DFT results

Task: estimate the r²SCAN result for monoclinic Pt₆Ag₅ in C2/m, No. 12.
Answer: E_f -0.04 eV/atom

Task: estimate the r²SCAN+rVV10 result for C10H10O4 in P-1.
Answer: E_f -0.23 eV/atom